When the band of the antisymmetric Si-O stretch of O bonded to La and two Si (one mode per cell) at the reacting site after the step La-O-H* + Hf(NMe2)4 → La-O-Hf(NMe2)3* + HNMe2 (earlier: LaCp3 binds at O-H and loses Cp as CpH, then H2O replaces the grafted group's Cp with OH, releasing CpH (twice)) on α-cristobalite SiO2(101) with a single-silanol density of 4.9 nm⁻² (A_cell = 1.6 nm²) is calculated with r²SCAN+rVV10 (remark: not checked against measurements; other bonds also changed, which the equation doesn't show; the product may have lower forms), the IR band intensity per simulation cell (electric field along the surface normal) is 150 km/mol.